Computed values

Crystal & Symmetry & Case & Method & Remark & Result \\
\hline
gaseous CH2ClBr & - & name: bromochloromethane & ωB97M-V//ωB97X-D3(BJ) & - & energy change on structural relaxation of the cation after vertical ionization -0.35 eV \\
a-InGaZnO$_4$ obtained at a quenching rate of 270 K ps⁻¹ & - & O atom (bonded to 2 In and 1 Ga; 3.90 Å from the defect) at interstitial H (charge -1; as a hydroxyl; nearest metals Zn at 2.2 Å, Zn at 2.3 Å, In at 2.5 Å, In at 2.6 Å and In at 2.7 Å) & HSE06 on r2SCAN geometries & such values missed their lab check; a learned potential made the glass; metals trap two of the electrons, and in HSE06 such forms are almost never as stable as charge +1; includes a lasting rearrangement of the glass & nuclear quadrupole coupling constant C_Q of ¹⁷O 5.49 MHz \\
gas-phase ion-pair formation e⁻ + Zr(OtBu)3 → Zr(OtBu)2⁺ + OtBu⁻ + e⁻ & - & - & ωB97M-V//ωB97X-D3(BJ) & not checked against measurements & minimum energy thermochemically required for the reaction at 0 K 8.99 eV \\
protonolysis reaction AlF$_3$(g) + HI(g) → AlF$_2$I(g) + HF(g) & - & - & PBE0-D3(BJ)//ωB97X-D3(BJ) & - & ΔH of reaction at 298 K 28.1 kJ mol⁻¹ \\
gas-phase reaction SnI4 + HF → SnFI3 + HI & - & - & ωB97M-V//PBE0-D3(BJ) & not checked against measurements & enthalpy change of the reaction at 298 K 50.2 kJ mol⁻¹; reaction free energy at 298 K and 1 bar 43 kJ mol⁻¹; reaction free energy at 500 K and 1 bar 37 kJ mol⁻¹; reaction free energy at 700 K and 1 bar 31 kJ mol⁻¹ \\
aqueous oxidation of the Si-Si bond of SiH2-SiH2 in the ring SiH2(SiH2)4 (a cluster model of amorphous silicon) by HO2⁻ & - & 3 further explicit waters, etchant at 1 mol/L, multistep oxidation & r2SCAN-D4/SMD//B3LYP-D4 & this method missed its lab check & complexation free energy at 25 °C (reactant complex minus separated reactants) 16.7 kJ mol⁻¹; relative Gibbs energy of TS1 (Si-O formation, 25 °C, separated reactants taken as zero) 26.5 kJ mol⁻¹; relative Gibbs energy of the intermediate adduct (25 °C, separated reactants taken as zero) 13.0 kJ mol⁻¹; relative Gibbs energy of TS2 at 25 °C (forming Si-O, breaking Si-Si and O-O, transferring H, separated reactants = 0) 16.3 kJ mol⁻¹; G(product complex) − G(separated reactants) at 25 °C -489.0 kJ mol⁻¹ \\
c-[CCH$_2$CH$_2$CHCHCH$_2$CH$_2$CH]* + O* → c-[CCH$_2$CH$_2$CCHCH$_2$CH$_2$CH]* + OH* on Ir(211) & - & - & optB88-vdW//rev-vdW-DF2 & not checked against measurements & reaction energy for separately adsorbed reactants and products -0.08 eV \\
clean (0001) facet of Ru & - & reaction [C6H17N2Si]* + Hf(MeCp)2Me(OMe) → Me* + [C6H17N2Si]Hf(MeCp)2(OMe)* (Hf(MeCp)2Me(OMe) = methoxo(methyl)bis(methylcyclopentadienyl)hafnium) at a full inhibitor layer of bis(dimethylamino)dimethylsilane (bound by SiMe2(NMe2)2 → SiC6H17N2* + ½ H2; 1.9 per nm²), 1.57 nm² cell & r2SCAN+rVV10 & not checked against measurements & reaction energy to the adsorbed products, relative to the separated reactants 0.40 eV \\
reaction Ti(CH2)* → Ti* + CH2* on Si-terminated C54-TiSi2(111) & - & - & optB88-vdW//rev-vdW-DF2 & this method puts whole depositions too far uphill & reaction energy for separately adsorbed reactants and products 0.25 eV \\
hydroxylated m-ZrO$_2$($\bar{1}$11), OH_br density = 4.5 nm⁻² (br = bridging) & - & reaction O-Zr(C5H5)(NMe2)2* + O3 → O-Zr(NMe2)2(C5H5O3)* (oxidant's insertion; following O-H* + ZrCp(NMe2)3 → O-Zr(C5H5)(NMe2)2* + HNMe2; the grafted Zr is bonded to two O of the surface), 1.33 nm² cell & transition-state theory on HSE06-D3(BJ)//r2SCAN+rVV10 & not checked against measurements; a higher saddle may lie on the way; an electron probably moves on adsorption; one determinant describes ozone poorly; the surface has already gained unpaired spins & log10 of the rate coefficient in s⁻¹ for crossing the barrier out of the adsorbed state at 100 °C -6.4; log10 of the rate coefficient in s⁻¹ for crossing the barrier out of the adsorbed state at 200 °C -2.2; log10 of the rate coefficient in s⁻¹ for crossing the barrier out of the adsorbed state at 300 °C 0.6; log10 of the rate coefficient in s⁻¹ for crossing the barrier out of the adsorbed state at 400 °C 2.5 \\
amorphous MoO$_3$ with an OH density of 4.1 nm⁻², as a model of native Mo oxide & - & reaction Ru(tmm)(CO)3 → Ru(tmm)(CO)2* + CO (Ru(tmm)(CO)3 = tricarbonyl(trimethylenemethane)ruthenium) at a full inhibitor layer of acetic acid (bound by AcOH + OH* → C2H3O2* + H2O; 4.1 per nm²), 1.46 nm² cell, gas at 10 Pa & transition-state theory on rev-vdW-DF2//r2SCAN+rVV10 & not checked against measurements; a structure isn't fully relaxed; from a constrained structure, not a true saddle; one patch of a glass that a learned potential made; the reference layer relaxed to a lower form; with estimated vibrations & log10(net TOF / s⁻¹) at 150 °C, without competing reactions -15.5; log10(net TOF / s⁻¹) at 250 °C, without competing reactions -12.6; log10(net TOF / s⁻¹) at 350 °C, without competing reactions -10.6 \\
α-cristobalite SiO$_2$ cut along the (101) plane and hydroxylated to 4.9 Q³ Si–OH groups per nm² & - & etch step (*O)2SiF2 + CH3F(g) → (*O)SiF3 + *OCH3 (CH3F breaking the Si-O back bond; once the site has reacted with 1 HF), 1.63 nm² cell & r2SCAN+rVV10 & charges from the smooth valence density & Bader charge of the reacting Si atom at the transition state 3.29 e; Bader charge of the reacting O atom at the transition state -1.50 e; Bader charge of the reacting C atom at the transition state 0.02 e; Bader charge of the reacting F atom at the transition state -0.77 e \\
AlN(10$\bar{1}$0) fully covered with Al–NH$_2$ and N–H groups (one adsorbate per top-layer Al or N) & - & band of the C-H stretch of CH2 bonded to C and N (the highest in wavenumber of 3 such; one mode per cell) at the reacting site after the step N-H* + Hf(NEtMe)4 → N-Hf(NEtMe)3* + HNEtMe, 0.9 nm² cell & PBEsol & not checked against measurements; the product may have lower forms & per-cell infrared absorption intensity for light polarized normal to the surface 9.7 km/mol \\
Al5W & P6322 & 0.2 at.% excess W & PBEsol + dilute-defect thermodynamics & the same calculation in r2SCAN missed its lab check on diffusion in compounds; a lower path may exist; may depend on the cell's size & effective activation energy of W interstitial diffusion along the c axis at 300 °C (formation + migration) 5.65 eV \\
clean Si0.25Ge0.75(001)-2×1 & - & band of the Si-H stretch of SiH3 bonded to Si (the lower in wavenumber of 2 such; one mode per cell) at the reacting site after the step Si2H6(g) → Si2H5* + H* (at the two atoms of one dimer (bare Si and bare Si)), 2.5 nm² cell & rev-vdW-DF2 & not checked against measurements; the product may have lower forms & per-cell infrared absorption intensity for light polarized normal to the surface 41 km/mol \\
aqueous Si-Si cleavage reaction between HF and the Si(SiH$_3$)$_2$(OH)-SiH$_3$ cluster model of silicon & - & no further explicit waters, etchant at 1 mol/L, direct path with no adduct & LC-ωPBE-D3(BJ)/SMD//B3LYP-D4 & this method missed its lab check & complexation free energy at 25 °C (reactant complex minus separated reactants) 4.1 kJ mol⁻¹; Gibbs energy of the transition state relative to the separated reactants (Si-F forms, Si-Si breaks and H transfer, 25 °C) 165.7 kJ/mol; G(product complex) − G(separated reactants) at 25 °C -93.3 kJ mol⁻¹ \\
gaseous WFCl4⁻ & - & triplet, anion of: tetrachlorofluorotungsten & ωB97X-D3(BJ) & - & Hirshfeld charge of the tungsten atom 0.41 e; Hirshfeld charge of the fluorine atom -0.23 e; least positive chlorine partial atomic charge (Hirshfeld) -0.37 e; most positive Hirshfeld charge on a single Cl atom -0.22 e; Hirshfeld spin population ρ$_{spin}$(W) 1.58; Hirshfeld spin population ρ$_{spin}$(F) 0.06 \\
Ge-Ge bond cleavage in Ge(GeH$_3$)$_2$(OH)-GeH$_3$ (a cluster model of germanium) by OH⁻ in aqueous solution & - & 3 further explicit waters, etchant at 1 mol/L, associative path & r2SCAN-D4/SMD//B3LYP-D4 & this method missed its lab check & complexation free energy at 25 °C (reactant complex minus separated reactants) 4.5 kJ mol⁻¹; Gibbs free energy difference ΔG at 25 °C of transition state 1 (Ge-O formation accompanied by H transfer) with respect to the sum of the isolated reactants 29.1 kJ mol⁻¹; relative free energy ΔG of the adduct IM1 at 25 °C (separated reactants taken as zero) 32.0 kJ mol⁻¹; relative Gibbs energy of TS2 (Ge-Ge cleavage, 25 °C, separated reactants = 0) 64.8 kJ mol⁻¹; Gibbs free energy of the second intermediate (bond cleaved, new group on the central atom) relative to the separated reactants at 25 °C 52.2 kJ mol⁻¹; G$_{rel}$ of the 3rd TS (H transfer, T = 25 °C, zero at separated reactants) 69.0 kJ mol⁻¹ \\
V_O–H complex near the a-SiO$_2$/a-InGaZnO$_4$ interface & - & 3.3 Å into the amorphous InGaZnO4 from interface 1 & HSE06 & one site in one model; includes a wider rearrangement of the stack; a lower structure may be missing; the passivant doesn't stay bonded at the defect; its depth differs with its charge; not checked against measurements & H binding energy with E$_F$ at the valence band edge of a-InGaZnO$_4$ (free-atom reference, positive = bound) 5.12 eV; energy released on binding a free H atom, with the Fermi level at mid-gap of amorphous InGaZnO$_4$ 3.81 eV; dissociation energy for release of a free H atom, E$_F$ = E$_{CBM}$ of a-InGaZnO$_4$ 2.50 eV \\
wurtzite GaN with Ca on 6.25% of the cation sites and compensating vacancies on 2.08% of the N sites & - & stress-free, one quasi-random Ga45Ca3N47 cell, lowest unconstrained path found for polarization reversal in 48 formula units & HSE06 on r2SCAN+rVV10 geometries & - & calculated bandgap (at the transition state) 2.1 eV \\
a-HfO$_2$ between two TiN(001) contacts (5.2 extra O/nm²) & - & O atom (bonded to 3 Hf at 2.01 to 2.29 Å; 4.2 Å into the amorphous HfO2 from the electrode's outer plane) in a stack & LAK ΔSCF on r2SCAN geometries & atoms' shifts narrowly missed their lab check; one small model of the interface; the stack has a lower, rebuilt form; the shift's zero is unsure by a few tenths of an eV & O 1s core-electron binding energy shift (ΔCEBE), zeroed at the mean for amorphous HfO$_2$ lying 3 to 5.5 Å from the metal 0.34 eV \\
H-terminated Ge(001)-(2×1) & - & cell's unreacted Ge-H bonds (14, held in place) around the step H* + H* → H2(g) (with both atoms from the first of two neighbouring top atoms that aren't dimerised (GeH-H and GeH-H); each site atom also has an outer H), 2.6 nm² cell & PBEsol Born charges & not checked against measurements; rough, from few k-points & total IR int. of their str. modes (before step, out-of-plane E-field) 341 km/mol \\
β-Si$_3$N$_4$(0001), surface coverage 6.0 NH$_2$ nm⁻² and 6.0 NH nm⁻² & - & reaction N-SiCl3* + N2H4 → N-SiCl2(NHNH2)* + HCl (co-reactant's ligand exchange; following N-H* + SiCl4 → N-SiCl3* + HCl; the grafted Si is bonded to one NH of the surface), 1.50 nm² cell & rev-vdW-DF2//r2SCAN+rVV10 & r2SCAN+rVV10 missed its lab check on barriers; other bonds change too & activation energy of the reverse reaction starting from the adsorbed products 0.83 eV; energetic span δE, max(E$_j$ − E$_i$) with state j after state i, desorption included 1.07 eV \\
zinc blende Si$_{0.5}$Ge$_{0.5}$ & - & interstitial iron (Fe$_{\mathrm{i}}$), an ordered alloy, charge +1, spin 3/2, about C3v symmetry, nucleus: Ge with 4 Si at 2.40 to 2.47 Å and 1 Fe at 2.78 Å, 2.78 Å from the atom with the most spin, mean of 3 alike & HSE06 & - & spin density integrated over the atom's Voronoi cell 0.012 electrons; integrated s spin density inside the atomic PAW sphere 0.003 electrons; local p-channel spin population (PAW-sphere projection) 0.008 electrons \\
a-Si$_2$N$_2$O surface with 1.7 NH$_2$ nm⁻², 3.4 OH nm⁻² and 3.4 NH nm⁻² & - & inhibitor layer of (dimethylamino)trimethylsilane (bound by SiMe3(NMe2) + H* → SiC3H9* + C2H7N), 1.18 nm² cell & rev-vdW-DF2//r2SCAN+rVV10 & r2SCAN+rVV10 missed its lab check on layers' densities and losses; one patch of a glass that a learned potential made; the slab has a lower form & reaction energy per additional molecule on increasing the coverage from 0 to 0.8 nm⁻² -0.91 eV; reaction energy per additional molecule on increasing the coverage from 0.8 to 1.7 nm⁻² -0.75 eV; reaction energy per additional molecule on increasing the coverage from 1.7 to 2.5 nm⁻² -0.32 eV; reaction energy per additional molecule on increasing the coverage from 2.5 to 3.4 nm⁻² 0.33 eV \\
splitting of a free FeOF molecule into neutral FeF and O fragments & - & - & B2GP-PLYP-D3(BJ)//ωB97X-D3(BJ) & not checked against measurements; a ground state's spin is unsure & 0 K bond dissociation energy 4.42 eV \\
gas-phase dissociation SiCl2(OtBu) → SiCl(OtBu) + Cl & - & - & B2GP-PLYP-D3(BJ)//ωB97X-D3(BJ) & not checked against measurements & 0 K bond dissociation energy 2.73 eV \\
P_S defect in a free-standing 2H-WS$_2$ monolayer & - & - & HSE06 & depends on the cell's size; the carrier is lower when delocalised; such values missed their lab check & (+1/0) defect level above the top of the valence band -0.29 eV; (+1/0) defect level below the bottom of the conduction band 2.65 eV; position of the +1/0 defect transition level relative to E$_{vac}$ -6.40 eV \\
clean Si(111)-2×2 with adatoms & - & band of the antisymmetric Si-H stretch of SiH2 bonded to C and Si (one mode per cell) at the reacting site after the step SiH3CH3(g) → SiH2CH3* + H* (at an adatom and the nearest rest atom (bare Si and bare Si)), 1.5 nm² cell & rev-vdW-DF2 & the product may have lower forms & avg. bond length (stretching bonds) 1.502 Å \\
non-polar orthorhombic (Pbcn) HfO2 with uncompensated vacancies on 1.56% of the O sites & - & stress-free, Hf32O63 cell & r2SCAN & not checked against measurements & min(a$_{pc}$, b$_{pc}$, c$_{pc}$) 4.911 Å; pseudocubic lattice parameter b$_{pc}$, with a$_{pc}$ ≤ b$_{pc}$ ≤ c$_{pc}$ 5.215 Å; largest of the three pseudocubic cell lengths 5.725 Å \\
O vacancy decorated with 2 H atoms near the amorphous HfO$_2$/amorphous In$_2$O$_3$ interface & - & 0.6 Å into the amorphous In2O3 from interface 1 & HSE06 & one site in one model; the passivant doesn't stay bonded at the defect; this method missed its lab check & isotropic HFCC (115In) of the atom with the largest spin population, charge state +3 2078.5 MHz \\
Ru dissolved interstitially in a-SiCN:H with 39% H & - & charge +2, Fermi level at mid-gap, mean over cells' lowest sites & HSE06 on r2SCAN geometries & not checked against measurements; the glass is a bond-switching model; the glass settled further in some cells & solution energy relative to a free Ru atom -1.43 eV \\